Within HSE, V_O[0] (site 4 of 5) in WLiNa₃O₅ [P1̄, no. 2] (40-atom cell, from the pure elements) is found to have an energy of formation of 5.52 eV. Cr_Ge in chalcopyrite cadmium germanium arsenide [I4̄2d, no. 122] (25% Cr) was studied in GGA-PBEsol, where its net μ_spin per cell equals 2 μB and its largest single-site spin moment (m_max) equals 2.180 μB. Within rev-vdW-DF2, a (112̄0)-oriented surface of CsIBr₂ (cesium dibromoiodide) [R3̄m, no. 166] (16.1 Å film) is found to have a VBM depth below vacuum of 5.96 eV. Within TM, ZnRhRuTi [P4mm, no. 99] is found to have a near-Fermi-level density of states (DOS, window half-width ≈ 0.2 eV) of 0.527 states/eV per atom and a mean magnitude of the group velocity on the Fermi surface of 3.934 10⁵ m/s. La2Rh4AgSb3 [P-4m2] was studied in optB88-vdW, where its near-Fermi-level density of states (DOS, window half-width ≈ 0.4 eV) equals 0.627 states/eV per atom. V₆Ta₇ [R3̄m, no. 166] was studied in r²SCAN, where its cell volume per atom equals 16.0 Å³ per atom. Within r²SCAN, a (0001) surface slab of Co₃Nb (about 14 Å thick) is found to have a total magnetic moment per atom of 0.53 Bohr magnetons per atom. A (100)-oriented surface of TaCsSBr₄ [C2, no. 5] (11.3 Å film) was studied in vdW-DF-cx, where its VBM depth below vacuum equals 6.56 eV. BaCsTeF [P4/nmm, no. 129] was studied in r²SCAN, where its elastic stiffness constant C44 equals 10.21 GPa, its VRH Poisson's ratio equals 0.305, its longitudinal acoustic velocity (polycrystalline average) equals 2.856 km s⁻¹, its transverse wave speed c_T in a polycrystalline solid equals 1.514 km s⁻¹ and its elastic Debye temperature θ_D equals 154.7 K. Rh2PdSn [I4/mmm] was studied in r2SCAN+rVV10, where its near-Fermi-level density of states (DOS, window half-width ≈ 0.2 eV) equals 1.254 states/eV per atom and its mean magnitude of the group velocity on the Fermi surface equals 2.733 10⁵ m/s. A (010)-oriented surface of Sr₂GeNAs [P2₁/m, no. 11] (5.9 Å film) was studied in HSE, where its surface energy σ equals 0.51 J/m^2. A (110)-oriented surface of InZn₂Mg₃ [P4/mmm, no. 123] (4.6 Å film) was studied in HSE (remark: doubtful: it includes the strain energy of another functional's geometry), where its surface energy σ equals 0.68 J/m^2. Within HSE, the (11-20) surface of LaCu2InO4 [P-3m1] (9.0 Å film) is found to have a computed direct band gap of 1.863 eV. Pb substituting for Ta in D022 TaAl3 [I4/mmm] (1 in 9) was studied in DFT-LDA (remark: doubtful: it includes the strain energy of another functional's geometry), where its substitution energy equals 4.39 eV. Within PET-OMAD-S (machine-learned potential), PtLaGe₂ [Cmcm, no. 63] (remark: without LO-TO splitting) is found to have a highest-frequency Γ mode without LO–TO splitting of 231 cm⁻¹. Within HSE, a (010)-oriented surface of PtSc₆Se₅ [C2/m, no. 12] (11.5 Å film) is found to have a CBM depth below vacuum of 2.83 eV. A (001)-oriented surface of Sn₂Ni₈Sb [Immm, no. 71] (10.9 Å film) was studied in r²SCAN, where its surface energy σ equals 1.96 J/m^2. RhPt4Cu7 [P-3m1] was studied in DFT-LDA, where its near-Fermi-level density of states (DOS, window half-width ≈ 0.4 eV) equals 0.559 states/eV per atom. Within HSE, Bi_Sn (next to 4 S and 2 Te) in a sheet of Sn₂S₃Te (1 in 12) (remark: doubtful) is found to have a net μ_spin per cell of 1 μB. A (110)-oriented surface of IrSc₂Mg [P4/mmm, no. 123] (4.4 Å film) was studied in HSE (remark: doubtful: it includes the strain energy of another functional's geometry), where its surface energy σ equals 1.19 J/m^2. Within HSE, a (001)-oriented surface of RuTiO₃ [P2₁/m, no. 11] (13.4 Å film) is found to have a surface energy σ of 0.71 J/m^2. Within DFT-LDA, B_Ga[0] in GaBP₂ [Pmc2₁, no. 26] (32-atom cell) is found to have a computed largest energy gap near the Fermi level of 0.231 eV and a computed HOMO-LUMO energy gap ΔE_HL of 0.231 eV. La substituting for Ca in CaY2ZrAs4 [P2/m] (1 in 4) was studied in r²SCAN, where its substitution energy equals -0.81 eV. A 2D slab of RuS (ruthenium monosulfide) [P4/nmm, no. 129] (1 layer) was studied in optB88-vdW (remark: doubtful: it includes the strain energy of another functional's geometry), where its heat of formation equals -0.26 eV/atom.